First-principles data

| Compound | Space group | Case | Theory | Result |
|---|---|---|---|---|
| Cs3HSe2O8 phase III | - | - | HISS | calculated electronic band gap 7.13 eV |
| RuPt4Pd3 | I4/mmm | - | PBEsol | E_form 0.00 eV/atom |
| B8 aluminum phosphide | - | - | PBEsol | V/N 15.9 Å^3/atom |
| Pb5CdSe6(0 1 0) surface | C2/m | d_slab = 19.1 Å | MACE-MPA-0 (machine-learned potential) | E_surf 0.27 J/m² |
| BaI4 | P-1 | - | HISS | calculated lowest direct bandgap 2.659 eV; directionally averaged hole effective mass (harmonic mean) 0.555 m0 |
| MnPdNiAu | I-4m2 | Cu_Ni center, 1 out of 8 | PBEsol | a-axis lattice constant 3.846 Å; unit-cell parameter c 7.475 Å; average distance from the dopant site to its 12 nearest neighbors 2.708 Å; ΔV_atom/V_atom 0.290 % |
| TiZr2TaSe8 | C2/m | - | r²SCAN+D3(BJ) | a-axis lattice constant 25.38 Å; b-axis lattice constant 3.653 Å; unit-cell parameter c 6.329 Å |
| ScCoFeGe2(1 0 0) surface | I-4m2 | d_slab = 7.7 Å | HSE06 | calculated electronic band gap 0.00 eV |